Mg3Cd4Hg2Zn3S12 (P31m) | LDA (remark: doubtful: it includes the strain energy of another functional's geometry) | mixing energy relative to MgCd2ZnS4 and MgHg2ZnS4 in the P3m1 structure: -0.366 meV per atom